interstitial Na in low-density vitreous SiO₂, charge +1, mean over cells / r2SCAN+rVV10 on r2SCAN geometries (remark: not checked against measurements; the glass is a bond-switching model) / energy barrier to migrate 10 Å from the most stable site 0.45 eV
(0001) face of beta-Si₃N₄ bearing 6.0 NH₂ and 6.0 NH species per square nanometre, Cl atom (in ClH3NSi; bonded to Si) of the adsorbed product of the step N-SiHCl2* + NH3 → N-SiHCl(NH2)* + HCl (earlier: SiHCl3 binds at N-H and loses Cl as HCl), coverage 0.67 per nm² / PBEsol ΔSCF on r2SCAN+rVV10 geometries (remark: not checked against measurements; the product may have lower forms) / Cl 2p3/2 binding energy shift relative to Cl bonded to Si in gas-phase SiHCl₃ -2.60 eV